With the RPA on a reaction (on r²SCAN's orbitals), we obtain for ReOsB4 in Pmma, #51 (reaction: uptake_O2) an energy given off on taking up O2 by the RPA of 8.22 eV per molecule.